ordered In₀.₅Al₁.₅O₃ (space group C2/c) was studied in HSE06, where its V/N equals 10 Å³/atom.